| Formula | Space group | Case | Functional | Remark | Result | experiment |
|---|---|---|---|---|---|---|
| InGaAlN3 | P3m1 | - | HSE06@PBE | - | theoretical band-gap energy 1.9 eV | - |
| Ru2PbCaO6 | I-42m | - | DFT-PBE | - | V/N 12 Å3/atom | - |
| Ni3Fe5 | C2 | ε_[010] = -1.5%, uniaxial | PET-OMat-S (machine-learned potential) | - | energy relative to the unstrained structure 1.086 meV/atom; uniaxial normal stress (compression negative) -2.053 GPa | - |
| Ge2Si | Fm-3m | lattice parameters set to Ni2Si values | DFT-PBE | - | D(E) averaged from about 0.2 eV below to about 0.2 eV above E_F 0.357 states/eV per atom; average electron speed at the Fermi level 14.68 10⁵ m/s | - |
| GeO2 | I41/amd | - | DFT (LDA) | - | lowest zone-centre optic mode frequency (negative when imaginary) 201.1 cm^-1 | - |
| AlMnSr2O6 | P4/mmm | - | revPBE | - | D(E) averaged from about 0.2 eV below to about 0.2 eV above E_F 0.552 states/eV per atom; spin polarization near the Fermi level 63.33 %; maximum site-projected spin moment 1.941 μB | - |
| ZrHfC2O8 | I-4m2 | pressurized to 1.5 GPa | HSE06@PBE | - | theoretical E_g^dir 6.965 eV | - |
| Na2Be3S4 | P-6m2 | +2.4% biaxial strain in the (0001) plane | DFT-PBEsol | without LO-TO splitting | highest optical phonon frequency at Γ 683 cm^-1 | - |
| Sn8AuNi | C222 | ε_[001] = +1.5%, uniaxial | vdW-DF2 | - | D(E) averaged from about 0.2 eV below to about 0.2 eV above E_F 0.429 states/eV per atom | - |
| SiO2 | C2/c | ε_[001] = +0.8%, uniaxial | DFT-PBEsol | - | conduction-band effective mass 0.55 m₀ | SiO2 (amorphous): electron mass = 0.5 m_e (film, tunnelling effective mass, thermally grown thin oxide, Fowler-Nordheim tunnelling) |
| SnHfSrBaO6 | F-43m | - | DFT-PBEsol | - | unit-cell edge length a 8.212 angstrom; density ρ 7.413 g cm⁻³; ⟨d_NN⟩ 2.222 angstrom; distance from oxygen to the closest atom in its first coordination shell 2.051 angstrom; d_max from O to its first coordination shell 2.055 angstrom | - |
| TiZrPb2O6 | P4mm | - | AM05 | - | V/N 13 Å3/atom | - |
| ZrTi3O8 | C222 | - | DFT (LDA) | doubtful: it includes the strain energy of another functional's geometry | ΔH_f -3.5 eV/atom | - |
| LaCsCl4 | R-3m | - | rSCAN | - | theoretical band-gap energy 4.6 eV | - |
| L12 AgPt3 | Pm-3m | - | SCAN | doubtful | average electron speed at the Fermi level 4.327 10⁵ m/s | - |
| TiSiO4 | I41md | +1.5% biaxial strain parallel to (100), zero out-of-plane strain | DFT-PBE | - | conduction-band effective mass 2.07 m₀ | - |